DFT results

Formula & Space group & System & Functional & Remark & Mean in-plane tensile surface stress [N/m] \\
\hline
BaPdSi$_{2}$ (011) surface & Pmmn & outermost layer Ba, subsurface Si & r²SCAN & - & 1.1 \\
YGa$_{6}$ (001) surface & P4/nbm & outermost layer a half layer of Y, subsurface Ga & r²SCAN & - & 2.7 \\
tetragonal LaNbO$_{4}$ (101) surface & - & outermost layer LaO, subsurface O & r²SCAN & - & 0.7 \\
tetragonal Mo$_{2}$B (101) surface & - & outermost layer Mo, subsurface B & r²SCAN & - & 3.1 \\
tetragonal Na$_{3}$PS$_{4}$ (101) surface & - & outermost layer a half layer of Na, subsurface Na & r²SCAN & - & 0.6 \\
ordered CuIn$_{0.5}$Ga$_{0.5}$Te$_{2}$ (101) surface & I-42m & outermost layer a half layer of In, subsurface Te & r2SCAN+rVV10 & - & 1.0 \\
marcasite-type RuSb$_{2}$ (110) surface & - & outermost layer Sb, subsurface Sb and 2 Ru & r²SCAN & - & 1.6 \\
DySBr (013) surface & Pmmn & outermost layer Br, subsurface a half layer of S, Dy and Br & r2SCAN+rVV10 & 4f levels left out & 0.0 \\
SrSn$_{2}$Se$_{3}$ (001) surface & Immm & outermost layer a half layer of SrSe, subsurface SnSe & r2SCAN+rVV10 & - & 0.6 \\
CsBiGeS$_{4}$ (001) surface & P2$_{1}$/c & outermost layer Cs, subsurface S & r2SCAN+rVV10 & - & 0.1 \\
AgCr$_{2}$Te$_{4}$ (110) surface & Fd-3m & outermost layer a half layer of Cr, subsurface Te & r2SCAN+rVV10 & - & 0.2 \\
CaPd$_{5}$P$_{2}$ (103) surface & Immm & outermost layer P, subsurface 2 Pd & r²SCAN & - & 1.5 \\